Computed values

| formula | symmetry | case | method | volume [Å³ per atom] |
|---|---|---|---|---|
| Al2PSb | R3m | -3% biaxial strain in the (10-10) plane | r2SCAN+rVV10 | 23.6 |